{"compound": "antifluorite Rb2S", "method": "PBE", "min. optical phonon freq. at Γ (imag. as negative) [1/cm]": 79.12, "mean clamped-ion dielectric constant": 3.183}
{"compound": "InGaAlP3", "space_group": "P3m1", "system": "-2% (0001) biaxial strain", "method": "PBEsol", "min. optical phonon freq. at Γ (imag. as negative) [1/cm]": 57.42}